DFT results

formula, case, method, remark, energy of the transition state relative to the gas-phase reactant [eV]
elementary step HCOOH(ad) → CHOH(ad) + O(ad) on acac-modified Ru(101̄5) (ligand density 1.8 nm⁻²), "1.69 nm² cell, acac: acetylacetonate", rev-vdW-DF2, "this method missed its lab check on clean surfaces' barriers; the barrier may be far too high, as the path may not begin at the reactant's lowest pose; the barrier may be too low, as DFT didn't follow the whole path; any barrier to entering the layer is left out", -0.75
N₂H₄(ads) → NH₂NH(ads) + H(ads) on Mo(110) at a N(CH₃)₂ precoverage of 2.7 nm⁻², 1.12 nm² cell, RPBE//rev-vdW-DF2, any barrier to entering the layer is left out, 0.09